{"formula": "ordered GaTe0.5Se0.5", "sg": "P-3m1", "case": "sheet, 2 layers", "xc": "PBE+D3(BJ)", "⟨d_NN⟩ [Å]": 2.518, "thickness t measured between outermost atomic centres [Å]": 13.08, "mean spacing of neighbouring layers [Å]": 8.162}
{"formula": "GaInSSe", "sg": "R3m", "case": "sheet, 1 layer", "xc": "PBE+D3(BJ)", "⟨d_NN⟩ [Å]": 2.509, "thickness t measured between outermost atomic centres [Å]": 5.022, "unit cell dimension a [Å]": 3.816}
{"formula": "Li4Cl3Br", "sg": "C2/m", "case": "(010) surface, 3.6 Å film", "xc": "PBEsol", "remark": "doubtful", "⟨d_NN⟩ [Å]": 2.307, "minimum distance between any two atoms [Å]": 2.285}
{"formula": "CHf3N3Ti (110)", "sg": "P4mm", "case": "11.3 Å film", "xc": "PBE", "⟨d_NN⟩ [Å]": 2.170, "film thickness (nucleus to nucleus) [Å]": 9.246, "minimum distance between any two atoms [Å]": 2.094}
{"formula": "GeSb2SnTe5 (010)", "sg": "Cm", "case": "9.2 Å film", "xc": "PBEsol", "⟨d_NN⟩ [Å]": 2.865, "film thickness (nucleus to nucleus) [Å]": 6.845, "minimum distance between any two atoms [Å]": 2.707}
{"formula": "CdGeN2 (cadmium germanium nitride)", "sg": "P3m1", "case": "(11-20) slab, 8.2 Å film", "xc": "PBEsol", "⟨d_NN⟩ [Å]": 1.919, "film thickness (nucleus to nucleus) [Å]": 7.296, "minimum distance between any two atoms [Å]": 1.761}
{"formula": "L12 Pd3Fe", "sg": "Pm-3m", "case": "(111) surface, 6.7 Å film", "xc": "PBE", "⟨d_NN⟩ [Å]": 2.684, "film thickness (nucleus to nucleus) [Å]": 4.480, "minimum distance between any two atoms [Å]": 2.644}
{"formula": "cubic palladium diselenide (110)", "case": "4.4 Å film", "xc": "PBE", "⟨d_NN⟩ [Å]": 2.401, "film thickness (nucleus to nucleus) [Å]": 4.933, "minimum distance between any two atoms [Å]": 2.373}
{"formula": "gamma-molybdenum monocarbide (11-20)", "case": "8.7 Å film", "xc": "PBEsol", "⟨d_NN⟩ [Å]": 2.113, "film thickness (nucleus to nucleus) [Å]": 7.043, "minimum distance between any two atoms [Å]": 2.018}
{"formula": "AlB2-type titanium diboride (11-20)", "sg": "P6/mmm", "case": "10.6 Å film", "xc": "PBEsol", "⟨d_NN⟩ [Å]": 1.929, "film thickness (nucleus to nucleus) [Å]": 9.077, "minimum distance between any two atoms [Å]": 1.687}
{"formula": "ordered Ta0.4Nb0.6N (010)", "sg": "Amm2", "case": "7.4 Å film", "xc": "PBE", "⟨d_NN⟩ [Å]": 2.144, "film thickness (nucleus to nucleus) [Å]": 5.716, "minimum distance between any two atoms [Å]": 2.050}
{"formula": "AuCuSn2 intermetallic", "sg": "P-3m1", "case": "(10-10) slab, 7.3 Å film", "xc": "PBEsol", "⟨d_NN⟩ [Å]": 2.627, "film thickness (nucleus to nucleus) [Å]": 5.617, "minimum distance between any two atoms [Å]": 2.608}
{"formula": "In3SSe2", "sg": "Cm", "case": "sheet, 2 layers", "xc": "PBE+D3(BJ)", "⟨d_NN⟩ [Å]": 2.594, "thickness t measured between outermost atomic centres [Å]": 13.71, "mean spacing of neighbouring layers [Å]": 8.262}
{"formula": "tungstenite (tungsten disulphide)", "sg": "P6_3/mmc", "case": "sheet, 3 layers", "xc": "r²SCAN+rVV10", "⟨d_NN⟩ [Å]": 2.409, "thickness t measured between outermost atomic centres [Å]": 15.67, "mean spacing of neighbouring layers [Å]": 6.273}
{"formula": "W2SnMoS6Se2", "case": "sheet", "xc": "PBE", "⟨d_NN⟩ [Å]": 2.459, "thickness t measured between outermost atomic centres [Å]": 3.278, "unit cell dimension a [Å]": 6.790, "cell parameter along the b axis [Å]": 11.78, "average bond length from Mo to its 6 closest atoms [Å]": 2.471, "average bond length from Sn to its 6 closest atoms [Å]": 2.616}
{"formula": "ordered Mg0.5Cd0.5Se (11-20)", "sg": "P3m1", "case": "8.6 Å film", "xc": "PBE", "⟨d_NN⟩ [Å]": 2.570, "film thickness (nucleus to nucleus) [Å]": 6.999, "minimum distance between any two atoms [Å]": 2.521}
{"formula": "C4HfSi2Ti (11-20)", "sg": "P3m1", "case": "4.9 Å film", "xc": "PBE", "⟨d_NN⟩ [Å]": 1.896, "film thickness (nucleus to nucleus) [Å]": 3.594, "minimum distance between any two atoms [Å]": 1.787}
{"formula": "C2SiTa (11-20)", "sg": "P6_3mc", "case": "4.8 Å film", "xc": "PBEsol", "⟨d_NN⟩ [Å]": 1.879, "film thickness (nucleus to nucleus) [Å]": 3.293, "minimum distance between any two atoms [Å]": 1.791}
{"formula": "indium gallium oxide (InGaO3)", "sg": "R-3", "case": "(0001) slab, 18.6 Å film", "xc": "LDA", "⟨d_NN⟩ [Å]": 1.970, "film thickness (nucleus to nucleus) [Å]": 16.63, "minimum distance between any two atoms [Å]": 1.902}
{"formula": "KTiS2", "sg": "R-3m", "case": "(11-20) surface, 7.3 Å film", "xc": "PBE", "⟨d_NN⟩ [Å]": 2.571, "film thickness (nucleus to nucleus) [Å]": 6.468, "minimum distance between any two atoms [Å]": 2.312}
{"formula": "L12 AlFe3", "sg": "Pm-3m", "case": "(111) surface, 6.2 Å film", "xc": "PBEsol", "⟨d_NN⟩ [Å]": 2.474, "film thickness (nucleus to nucleus) [Å]": 4.492, "minimum distance between any two atoms [Å]": 2.454}
{"formula": "rhombohedral lanthanum oxide fluoride (0001)", "case": "20.1 Å film", "xc": "r²SCAN", "⟨d_NN⟩ [Å]": 2.459, "film thickness (nucleus to nucleus) [Å]": 18.22, "minimum distance between any two atoms [Å]": 2.404}
{"formula": "ordered In0.5Ga0.5Se (110)", "sg": "P4/mmm", "case": "5.7 Å film", "xc": "PBEsol", "⟨d_NN⟩ [Å]": 2.707, "film thickness (nucleus to nucleus) [Å]": 3.124, "minimum distance between any two atoms [Å]": 2.625}
{"formula": "ordered In0.5Ga0.5Sb (11-20)", "sg": "P3m1", "case": "6.7 Å film", "xc": "PBEsol", "⟨d_NN⟩ [Å]": 2.684, "film thickness (nucleus to nucleus) [Å]": 5.105, "minimum distance between any two atoms [Å]": 2.618}